DFT results

When Ca$_{5}$Zn$_{4}$ [C2/m, monoclinic] is calculated with r2SCAN, the average Ca Bader charge is 1.26 e and the average Zn Bader charge is -1.58 e. When Zr$_{2}$Rh$_{12}$P$_{7}$ [P-3, trigonal] is calculated with r2SCAN, the average Zr Bader charge is 1.84 e, the average Rh Bader charge is -0.22 e and the average P Bader charge is -0.15 e. When TaPd$_{12}$Sn$_{3}$ [P4/mmm, tetragonal] is calculated with r2SCAN, the average Ta Bader charge is 1.65 e, the average Pd Bader charge is -0.34 e and the average Sn Bader charge is 0.83 e. We ran r2SCAN on Y2Ga2GeSi [Amm2] and found that its average Y Bader charge is 1.59 e, its average Ga Bader charge is -0.32 e, its average Ge Bader charge is -1.26 e and its average Si Bader charge is -1.28 e.